| formula | system | method | remark | quadrupole coupling C_Q of ¹¹⁵In [MHz] | field-gradient asymmetry η |
|---|---|---|---|---|---|
| a-InGaO (In:Ga = 2:1) | In atom (bonded to 6 O at 2.07 to 2.24 Å), defect-free, quenched sample 4 | r²SCAN | such values missed their lab check, which had only other elements; a learned potential made the glass | 214 | 0.74 |